First-principles data

ωB97X-D3(BJ) run on gas-phase ligand exchange Mo(CH2CHCH2)Cp(CO)2 + Zn(C2H5)2 → Mo(C2H5)Cp(CO)2 + Zn(CH2CHCH2)(C2H5) finished: TS entropy at 298 K and 1 bar relative to separated reactants (singlet pathway, step 1 of 2) = -191.2 J/(mol K), ZPE(TS) − ΣZPE(separated reactants) for step 1 of 2 on the singlet path = -0.9 kJ/mol
RPA@r²SCAN on r²SCAN+rVV10 geometries run on polar orthorhombic ZrO2 (space group Pca2₁), pinned to the (001) surface mesh of the polar phase at 0% biaxial strain, own lowest-energy film orientation (remark: not checked against measurements) finished: energy relative to the polar orthorhombic Pca2_1 film = 0.0 meV per formula unit